Relaxed structures from a DFT study of Si on P's site at the In core of the 30° Shockley partial in InP (F-43m)

They can include metastable forms and reference structures, such as a clean host or a free molecule. Learned potentials proposed many of the starting structures, and made any amorphous part.

The defect in the dipole's cell (In288P287Si, charge -1), relaxed in r2SCAN:
576
Lattice="22.3452 -20.4671 0.9988 21.172 20.4671 -0.9253 0 0 16.707" pbc="T T T"
P 13.007 9.787 -0.404
In 27.55 7.215 -0.254
P 27.511 9.775 -0.255
In 15.434 10.633 -0.273
In 29.907 10.639 -0.338
P 17.894 6.387 -0.226
P 25.142 6.37 -0.195
In 20.315 7.226 -0.19
P 20.284 9.782 -0.204
In 22.697 10.628 -0.2
P 15.467 13.193 -0.245
P 22.698 13.185 -0.159
In 17.888 14.045 -0.168
In 25.103 14.036 -0.195
In 25.224 3.811 -0.133
P 17.966 16.602 -0.072
P 25.131 16.592 -0.111
In 20.387 17.471 -0.052
In 15.858 0.441 0.034
In 22.94 0.41 0.025
P 13.521 -0.481 0.14
In 28.008 -2.967 0.248
In 13.548 -3.037 0.294
P 30.531 -7.231 0.395
P 32.982 -3.771 0.37
In 11.175 -6.571 0.487
In 32.958 -6.33 0.479
P 11.226 -4.054 0.496
P 8.736 -7.284 0.623
In 6.346 -3.005 0.742
In 35.404 -2.923 0.851
P 6.396 -0.441 0.876
In 4.062 0.471 0.998
P 42.971 -0.438 1.104
In 40.573 0.423 1.173
P 4.409 3.006 1.249
P 35.677 -0.396 1.288
In 6.86 3.836 1.307
P 6.923 6.391 1.422
In 35.94 3.901 1.524
P 9.977 -0.639 1.634
P 35.979 6.452 1.562
In 9.36 7.21 1.618
P 11.892 2.921 1.718
P 33.545 3.158 1.703
In 31.145 7.28 1.705
P 31.128 9.83 1.733
In 11.797 10.674 1.667
In 14.303 3.826 1.844
P 14.245 6.381 1.765
P 28.76 6.382 1.826
P 16.653 9.786 1.826
In 26.311 10.626 1.84
In 28.841 3.813 1.888
P 21.524 6.375 1.904
In 16.669 7.229 1.852
In 23.938 7.219 1.893
P 23.903 9.778 1.884
In 19.073 10.634 1.883
P 19.091 13.192 1.923
P 26.304 13.183 1.878
In 21.505 14.045 1.939
Si 31.298 -0.45 1.962
P 19.183 2.975 1.953
P 26.432 2.965 1.957
In 21.599 3.819 1.968
P 21.567 16.603 2.033
In 23.976 17.47 2.004
P 24.176 -0.439 2.109
In 12.245 0.41 2.143
In 19.345 0.425 2.133
In 26.59 0.404 2.072
P 16.943 -0.428 2.184
In 33.528 0.668 2.243
P 19.531 -17.483 2.302
In 21.935 -16.62 2.254
P 22.005 -14.062 2.338
In 24.419 -13.212 2.343
In 21.997 -6.389 2.339
P 21.929 -3.835 2.262
In 17.102 -2.982 2.299
In 24.347 -2.99 2.269
In 17.206 -13.186 2.401
P 24.441 -10.656 2.373
P 17.205 -10.632 2.429
In 19.612 -9.79 2.378
In 26.861 -9.811 2.418
P 26.847 -7.259 2.384
P 19.585 -7.235 2.359
In 14.751 -6.407 2.449
P 29.241 -3.858 2.356
P 14.707 -3.849 2.409
In 31.674 -2.923 2.403
In 29.268 -6.396 2.461
In 9.963 -3.104 2.479
P 31.728 -10.685 2.563
In 12.373 -9.824 2.569
P 12.355 -7.271 2.611
P 34.164 -7.225 2.605
In 7.532 -6.437 2.719
In 36.595 -6.395 2.831
P 7.559 -3.884 2.779
In 7.827 0.431 2.806
P 36.659 -3.839 2.921
In 39.101 -3.005 3.023
P 2.98 -0.437 3.105
P 39.39 -0.46 3.247
In 0.59 0.436 3.166
In 36.993 0.37 3.368
P 8.136 2.931 3.379
P 37.103 2.959 3.578
In 10.593 3.728 3.746
P 10.585 6.31 3.729
In 34.77 7.264 3.668
In 32.369 3.976 3.818
P 32.343 6.513 3.799
In 13.002 7.214 3.835
P 13.007 9.784 3.775
In 29.924 10.655 3.832
In 27.558 7.234 3.915
P 27.522 9.793 3.919
In 15.431 10.639 3.905
P 15.455 13.2 3.933
P 15.525 2.969 3.97
P 30.022 2.979 3.982
In 17.954 3.817 4.026
In 25.224 3.816 4.035
P 17.887 6.374 3.952
P 25.151 6.377 3.978
In 20.308 7.222 3.987
P 20.286 9.78 3.971
In 22.7 10.632 3.976
P 22.715 13.193 4.015
In 17.879 14.044 4.014
In 25.123 14.052 3.98
In 30.141 0.374 4.076
P 22.816 2.97 4.063
P 17.945 16.6 4.117
P 25.191 16.615 4.063
In 20.363 17.465 4.13
P 20.579 -0.437 4.206
P 27.726 -0.44 4.215
In 15.659 0.424 4.235
In 22.978 0.416 4.186
P 23.133 -17.473 4.34
In 25.551 -16.61 4.344
In 20.722 -2.989 4.345
In 18.317 -16.631 4.403
P 25.63 -14.054 4.436
In 20.796 -13.208 4.433
P 23.208 -7.241 4.436
P 18.318 -3.84 4.38
P 25.568 -3.842 4.377
In 27.996 -2.981 4.403
P 13.219 -0.436 4.369
P 18.391 -14.065 4.477
In 28.054 -13.206 4.503
P 20.813 -10.648 4.465
P 28.091 -10.647 4.518
In 16 -9.801 4.529
In 23.227 -9.798 4.458
P 15.975 -7.247 4.521
In 18.378 -6.395 4.45
In 25.63 -6.395 4.46
In 13.475 -2.988 4.476
P 13.601 -10.656 4.625
In 30.52 -9.792 4.631
P 30.534 -7.226 4.568
P 32.999 -3.758 4.553
In 11.113 -6.362 4.673
In 32.958 -6.32 4.672
P 11.057 -3.769 4.69
P 8.731 -7.256 4.798
In 6.434 -2.998 4.909
In 35.451 -2.981 5.027
P 6.742 -0.438 4.999
In 4.297 0.43 5.139
In 33.612 0.66 5.061
P 42.894 -0.443 5.298
In 40.503 0.427 5.38
P 4.448 2.984 5.415
P 35.852 -0.486 5.49
In 6.885 3.82 5.465
P 6.934 6.38 5.586
In 35.944 3.892 5.68
P 35.978 6.444 5.744
In 9.365 7.209 5.788
In 11.798 10.67 5.846
P 11.841 2.887 5.926
P 33.564 3.1 5.871
P 14.23 6.358 5.946
In 31.137 7.297 5.902
P 31.126 9.844 5.915
In 14.274 3.795 6.032
In 28.811 3.845 6.032
P 28.749 6.407 6.008
In 16.658 7.217 6.027
P 16.649 9.777 5.999
In 26.309 10.62 6.016
P 19.189 2.975 6.126
P 26.414 2.972 6.134
In 21.604 3.819 6.142
P 21.526 6.375 6.079
In 23.94 7.218 6.065
P 23.901 9.776 6.06
In 19.071 10.627 6.057
P 19.095 13.186 6.094
P 26.297 13.176 6.06
In 21.508 14.045 6.109
P 31.493 -0.363 6.184
P 21.576 16.603 6.197
In 23.984 17.479 6.16
P 16.965 -0.438 6.28
P 24.136 -0.444 6.307
In 19.361 0.424 6.266
In 26.53 0.413 6.274
In 21.924 -16.614 6.434
P 21.925 -3.838 6.449
In 24.342 -2.993 6.448
P 19.518 -17.48 6.481
P 22.003 -14.056 6.516
In 24.415 -13.195 6.521
P 24.448 -10.638 6.549
P 19.581 -7.236 6.544
In 21.994 -6.392 6.521
P 14.709 -3.858 6.535
P 29.268 -3.805 6.524
In 17.101 -2.99 6.455
In 17.205 -13.191 6.577
P 17.203 -10.635 6.614
In 19.611 -9.792 6.559
In 26.871 -9.789 6.596
P 26.87 -7.231 6.561
In 14.757 -6.414 6.607
In 29.297 -6.364 6.633
In 31.694 -2.88 6.559
In 12.102 0.403 6.564
P 31.73 -10.687 6.738
In 12.373 -9.827 6.705
P 12.358 -7.276 6.7
P 34.166 -7.23 6.787
In 7.526 -6.452 6.907
In 9.926 -3.103 6.919
In 36.596 -6.403 7.025
P 7.527 -3.904 7
P 36.651 -3.848 7.135
In 39.084 -2.992 7.211
P 3.013 -0.426 7.193
In 7.683 0.449 7.232
In 0.616 0.438 7.284
P 39.32 -0.441 7.468
In 36.919 0.445 7.605
P 8.092 2.967 7.582
P 9.932 -0.629 7.744
P 37.099 3.004 7.763
In 34.757 7.277 7.843
In 10.562 3.747 7.943
P 10.577 6.324 7.909
In 32.363 3.903 7.953
P 32.348 6.462 7.965
In 12.999 7.216 8.014
P 13.01 9.785 7.953
In 29.906 10.641 8.015
P 15.554 2.974 8.141
P 29.995 3.006 8.128
P 17.894 6.387 8.126
In 27.544 7.226 8.103
P 20.284 9.782 8.148
P 27.508 9.783 8.101
In 15.437 10.631 8.082
P 15.47 13.19 8.111
In 30.194 0.455 8.194
P 22.806 2.968 8.245
In 17.968 3.836 8.196
In 25.216 3.818 8.217
P 25.138 6.376 8.16
In 20.314 7.227 8.161
In 22.698 10.628 8.152
P 22.699 13.185 8.193
In 17.892 14.044 8.186
In 25.104 14.036 8.157
P 25.131 16.592 8.242
P 27.79 -0.427 8.341
P 17.968 16.601 8.28
In 20.389 17.471 8.302
P 20.525 -0.433 8.393
In 15.857 0.44 8.385
In 22.931 0.413 8.378
P 23.142 -17.473 8.506
In 25.562 -16.611 8.502
In 20.702 -2.985 8.523
P 13.52 -0.481 8.493
In 18.326 -16.622 8.586
P 25.634 -14.054 8.602
In 20.798 -13.205 8.613
P 20.82 -10.646 8.642
In 23.233 -9.794 8.637
P 23.218 -7.237 8.612
In 18.362 -6.391 8.629
In 25.639 -6.387 8.636
P 18.293 -3.834 8.56
P 25.581 -3.832 8.551
In 13.548 -3.037 8.648
In 28.007 -2.971 8.581
P 18.393 -14.059 8.656
In 28.062 -13.216 8.669
P 28.094 -10.652 8.692
In 15.983 -9.797 8.707
P 15.954 -7.239 8.702
P 30.531 -7.223 8.745
P 32.976 -3.739 8.723
P 13.573 -10.63 8.803
In 30.52 -9.793 8.805
In 11.175 -6.57 8.84
In 32.953 -6.314 8.84
P 11.226 -4.053 8.85
P 8.735 -7.282 8.977
In 6.347 -3.005 9.095
In 35.413 -2.928 9.207
P 6.398 -0.441 9.229
In 4.065 0.472 9.351
P 42.97 -0.439 9.46
In 40.573 0.424 9.526
P 35.623 -0.396 9.638
P 4.411 3.007 9.602
In 6.861 3.838 9.661
P 6.924 6.393 9.776
In 35.922 3.878 9.873
P 35.967 6.434 9.914
P 9.977 -0.638 9.987
P 33.517 3.128 10.045
In 9.362 7.212 9.972
In 11.798 10.677 10.02
P 11.893 2.921 10.072
P 14.247 6.379 10.118
In 31.142 7.284 10.06
P 31.127 9.833 10.088
In 14.304 3.824 10.198
In 28.826 3.824 10.24
P 28.756 6.389 10.182
In 16.671 7.228 10.206
In 23.934 7.223 10.248
P 16.656 9.784 10.181
P 23.901 9.781 10.239
In 19.076 10.633 10.236
In 26.308 10.631 10.196
P 26.303 13.188 10.232
P 31.262 -0.453 10.322
P 19.179 2.975 10.306
P 26.422 2.971 10.309
In 21.593 3.822 10.321
P 21.521 6.378 10.258
P 19.095 13.19 10.277
In 21.507 14.045 10.292
In 26.575 0.414 10.418
P 21.57 16.603 10.386
In 23.978 17.47 10.357
P 16.938 -0.43 10.537
P 24.169 -0.44 10.459
In 12.245 0.41 10.497
In 19.337 0.425 10.485
In 21.936 -16.617 10.607
P 21.929 -3.836 10.616
In 24.346 -2.99 10.623
P 19.532 -17.482 10.656
P 22.007 -14.059 10.692
In 24.422 -13.207 10.697
P 24.447 -10.648 10.727
In 19.609 -9.794 10.731
P 19.584 -7.238 10.712
P 26.859 -7.243 10.739
In 21.997 -6.391 10.693
P 29.235 -3.832 10.71
In 17.101 -2.983 10.652
In 33.507 0.659 10.688
In 17.196 -13.196 10.754
P 17.201 -10.64 10.782
In 26.868 -9.8 10.771
In 14.75 -6.408 10.803
In 29.283 -6.386 10.815
P 14.706 -3.85 10.763
In 9.963 -3.103 10.833
In 31.659 -2.945 10.751
P 31.729 -10.682 10.916
In 12.372 -9.824 10.923
P 12.354 -7.271 10.965
P 34.166 -7.218 10.957
In 7.531 -6.435 11.073
P 7.559 -3.883 11.133
In 36.599 -6.396 11.185
In 7.828 0.432 11.159
P 36.661 -3.838 11.278
In 39.106 -3.007 11.375
P 2.982 -0.437 11.458
In 0.593 0.438 11.518
P 39.373 -0.458 11.595
In 36.976 0.371 11.709
P 8.137 2.931 11.732
P 37.097 2.957 11.928
In 34.769 7.261 12.021
In 10.594 3.727 12.099
P 10.586 6.31 12.082
P 13.01 9.781 12.124
In 32.374 3.977 12.165
P 32.34 6.51 12.151
In 13.004 7.211 12.187
In 29.922 10.657 12.188
P 15.525 2.968 12.324
P 30.027 2.966 12.315
P 17.887 6.373 12.307
P 25.147 6.38 12.332
In 20.308 7.222 12.342
In 27.553 7.238 12.27
P 20.286 9.78 12.326
P 27.52 9.797 12.273
In 15.433 10.639 12.258
In 22.7 10.633 12.331
P 15.458 13.2 12.286
In 25.123 14.053 12.336
In 30.115 0.379 12.444
P 22.809 2.971 12.415
In 17.953 3.816 12.381
In 25.216 3.821 12.391
P 22.715 13.194 12.37
In 17.881 14.043 12.366
P 25.192 16.616 12.418
P 27.719 -0.449 12.546
In 22.965 0.418 12.535
P 17.948 16.6 12.469
In 20.366 17.465 12.483
P 20.57 -0.439 12.556
In 15.658 0.424 12.59
P 23.135 -17.471 12.693
In 25.553 -16.608 12.697
P 18.316 -3.842 12.733
P 25.565 -3.843 12.732
In 20.72 -2.99 12.699
P 13.218 -0.437 12.723
In 18.314 -16.631 12.753
P 18.388 -14.066 12.83
P 25.631 -14.052 12.789
In 20.794 -13.209 12.786
P 20.813 -10.648 12.818
In 23.227 -9.798 12.812
P 23.209 -7.241 12.79
In 18.376 -6.397 12.803
In 25.631 -6.397 12.817
In 13.475 -2.988 12.83
In 27.989 -2.989 12.778
In 28.055 -13.203 12.856
P 28.094 -10.642 12.871
In 15.998 -9.804 12.882
P 15.973 -7.25 12.874
P 30.536 -7.218 12.924
P 32.991 -3.728 12.903
P 13.599 -10.66 12.978
In 30.522 -9.788 12.985
In 11.112 -6.362 13.027
In 32.958 -6.307 13.017
P 11.057 -3.769 13.044
P 8.73 -7.255 13.153
In 6.434 -2.998 13.263
In 35.456 -2.969 13.381
P 6.743 -0.438 13.353
In 4.298 0.43 13.493
In 33.584 0.645 13.484
P 42.892 -0.442 13.646
In 40.502 0.429 13.724
P 35.84 -0.469 13.844
P 4.448 2.984 13.768
In 6.885 3.82 13.818
P 6.934 6.38 13.938
In 35.945 3.887 14.035
P 35.974 6.44 14.098
In 9.365 7.209 14.14
P 33.56 3.099 14.223
In 11.799 10.669 14.191
P 11.841 2.886 14.28
P 14.23 6.358 14.3
In 31.137 7.292 14.259
P 31.125 9.84 14.268
In 14.274 3.795 14.387
In 28.813 3.832 14.385
P 21.526 6.375 14.434
P 28.75 6.396 14.35
In 16.658 7.217 14.381
In 23.939 7.218 14.422
P 16.649 9.777 14.353
P 23.901 9.776 14.415
In 19.07 10.628 14.412
In 26.309 10.62 14.372
P 19.094 13.186 14.449
P 26.297 13.176 14.415
P 31.452 -0.378 14.503
P 19.189 2.974 14.481
P 26.412 2.97 14.48
In 21.604 3.818 14.499
In 21.508 14.045 14.463
In 23.983 17.48 14.515
P 16.965 -0.438 14.634
P 24.125 -0.448 14.646
In 19.361 0.423 14.622
In 26.518 0.411 14.621
P 21.575 16.604 14.551
P 19.517 -17.479 14.831
In 21.923 -16.614 14.785
P 21.923 -3.84 14.802
In 17.101 -2.991 14.808
In 24.34 -2.995 14.808
P 22.002 -14.056 14.868
In 17.202 -13.193 14.932
In 24.415 -13.196 14.874
P 24.448 -10.639 14.902
In 19.609 -9.794 14.912
P 19.579 -7.238 14.897
P 26.869 -7.232 14.917
In 21.992 -6.394 14.875
P 14.708 -3.859 14.889
P 29.263 -3.808 14.888
In 31.691 -2.893 14.939
In 12.102 0.403 14.918
P 17.201 -10.637 14.967
In 26.871 -9.791 14.952
In 14.756 -6.415 14.96
In 29.296 -6.368 14.995
P 31.73 -10.687 15.089
In 12.372 -9.829 15.058
P 12.358 -7.278 15.053
P 34.168 -7.232 15.126
In 7.525 -6.452 15.262
In 9.926 -3.103 15.273
In 36.595 -6.399 15.373
P 7.527 -3.904 15.354
P 36.651 -3.844 15.485
P 3.011 -0.425 15.546
In 39.086 -2.993 15.563
In 0.613 0.437 15.635
In 7.683 0.449 15.587
P 39.33 -0.442 15.812
P 8.092 2.967 15.935
In 36.938 0.45 15.961
P 9.932 -0.629 16.098
P 37.104 3.01 16.117
In 34.755 7.275 16.198
In 10.562 3.747 16.296
In 32.357 3.887 16.324
P 10.576 6.324 16.262
P 32.349 6.451 16.316
In 12.998 7.218 16.365
P 15.555 2.974 16.496
P 29.988 2.992 16.468
In 30.187 0.431 16.579
P 22.811 2.966 16.598
In 17.969 3.835 16.552
P 20.531 -0.433 16.746
P 27.761 -0.43 16.675
P 23.14 -17.473 16.858
In 18.33 -16.619 16.938
In 25.561 -16.612 16.855
P 18.293 -3.834 16.913
P 25.581 -3.836 16.906
In 20.703 -2.985 16.877
P 18.395 -14.057 17.009
P 25.633 -14.056 16.954
In 20.8 -13.205 16.965
In 28.061 -13.219 17.022
P 28.092 -10.657 17.045
P 20.819 -10.646 16.995
In 23.232 -9.796 16.99
P 23.215 -7.24 16.965
In 18.362 -6.391 16.982
In 25.634 -6.389 16.993
In 15.982 -9.797 17.06
P 15.954 -7.239 17.055
P 13.573 -10.631 17.155
In 30.519 -9.798 17.158
